ordered TiSi0.5Ge0.5O4 (I-4m2) / SCAN+rVV10 / onset of strong absorption (10 per μm): 3.555 eV / reflectance at 589 nm: 17.70 % / refractive index at 589 nm: 2.453 / extinction coefficient at 589 nm: 0.000 / refractive index at 193 nm: 1.888 / extinction coefficient at 193 nm: 1.451
CrRh3 (Pm-3m), +1.2% uniaxial strain along [111] / r2SCAN / volume: 13.7 Å³/atom
MgCu2SnTe4 (Amm2) / optB88-vdW / density of states within about 0.2 eV of the Fermi level: 0.315 states/eV per atom
Ta2Nb2MoP5 (P-6m2), 0% unlike-species pairs, P-6m2 ordering / r2SCAN / density: 8.511 g/cm³ / mean distance to the nearest neighbour: 2.513 Å / lattice constant a: 3.308 Å / lattice constant c: 32.89 Å
Co7Ag (Fmm2), (001) in-plane biaxial strain of +2% / PBEsol / volume: 11.4 Å³/atom
cinnabar CdTe (P3121), +1.5% shear strain between [11-20] and [1-100] / B3PW91 (remark: doubtful) / theoretical smallest direct gap: 1.339 eV; vs expt.: unstrained CdTe (F-43m): band gap 1.44 eV (298 K)
CsCl-type PdIn, (111) in-plane biaxial strain of +3% / GW (G0W0@PBE) / theoretical band gap: 0.00 eV; vs expt.: unstrained PdIn (B2, Pm-3m): band gap 0 eV (a metal, no gap)
manganous oxide (Cm), at 8 gigapascals / HSE06 / theoretical band gap: 1.94 eV; vs expt.: MnO (manganosite, Fm-3m) at ambient pressure: band gap 3.6 eV
Pb3SnSe2Te2 (P4mm) / r2SCAN / volume: 32.1 Å³/atom
LaBi2O4Cl (P4/mmm) / TASK / mean electron mass: 0.34 m_e
VTiNbS6 (R3) / rev-vdW-DF2 / net moment: 0.12 μB/atom
MgY2 (I4/mmm), (100) in-plane biaxial strain of +0.75% / HSE06 / volume: 30.1 Å³/atom
Fe5Pt6Ni (Cmmm) / PET-OMat-S (machine-learned potential) / lowest optical phonon at the zone centre (negative if imaginary): 72.33 cm⁻¹
C18H8N4O2 (P21/c) / HSE06+D3(BJ) (remark: doubtful: the cell isn't fully relaxed) / theoretical band gap: 2.70 eV
Lu4Sc2CoO12 (P1) / MACE-MPA-0 (machine-learned potential) (remark: without LO-TO splitting) / top optical phonon: 586 cm-1
ordered Hg0.8Zn0.2Se0.8Te0.2 (Imm2), (001) in-plane biaxial strain of -1% / AM05 / theoretical band gap: 0.00 eV
ordered Ag2Cd0.5Hg0.5Br4 (Amm2) / GFN1-xTB (tight binding) / volume: 33.6 Å³/atom
Rh6FeIr (P-3m1) / r2SCAN / lattice constant a: 5.414 Å / lattice constant c: 8.662 Å / density: 13.07 g/cm³ / mean distance to the nearest neighbour: 2.655 Å
HoInSe2 (R-3m) / PET-OMat-S (machine-learned potential) / shear modulus (Hill average): 22.39 GPa / Young's modulus (Hill average): 56.11 GPa / elastic constant C11: 68.70 GPa / elastic constant C12: 17.98 GPa / elastic constant C13: 24.53 GPa / elastic constant C33: 70.01 GPa
Zr3O (R-3c), +0.75% strain applied along the [11-20] axis / SCAN+rVV10 / density of states within about 0.2 eV of the Fermi level: 0.394 states/eV per atom
TiO (P-62m) / GFN1-xTB (tight binding) / bulk modulus: 166 GPa
NaCl (R3m), +1.5% biaxial strain in the (11-20) plane / r2SCAN / mean electron mass: 0.49 m_e
LiAs3O8 (C2/m) / B3PW91 / theoretical band gap: 3.42 eV
ordered Ga0.25Al0.75P0.5Sb0.5 (Cm), (001) in-plane biaxial strain of +2% / WC / theoretical band gap: 0.21 eV
AgTaO3 (Pm-3m) / HSE06 / elastic constant C44: 72.93 GPa / Poisson's ratio (Hill average): 0.299 / longitudinal speed of sound in a polycrystal: 6.398 km/s / transverse speed of sound in a polycrystal: 3.425 km/s / elastic Debye temperature: 492.1 K
Ta5VRhNi (P1), 58% unlike-species pairs, P1 ordering / HISS / theoretical band gap: 0.00 eV
AgSe (I4/m), +1.2% strain applied along the [001] axis / PBEsol / volume: 23.9 Å³/atom
cubic Sc3In / LDA / density of states within about 0.2 eV of the Fermi level: 1.758 states/eV per atom / mean Fermi velocity: 1.701 10⁵ m/s / shear modulus (Hill average): 39.17 GPa / Young's modulus (Hill average): 99.57 GPa / elastic constant C11: 112.1 GPa / elastic constant C12: 52.70 GPa
xenon(II) fluoride (I4/mmm), +1.5% [001] uniaxial strain, lateral dimensions fixed / r2SCAN+D3(BJ) / hole mass (harmonic mean over directions): 1.559 m_e
TaNb2MoCo8 (P3m1) / PBEsol / net moment: 0.18 μB/atom
TaW5Mo4 (P4/mmm), +3% biaxial strain in the (001) plane / LDA (remark: doubtful) / density of states within about 0.2 eV of the Fermi level: 0.547 states/eV per atom
ordered NiS0.5Se0.5 (I-4m2) / HSE06 (remark: doubtful: it includes the strain energy of another functional's geometry) / energy of formation: -0.52 eV/atom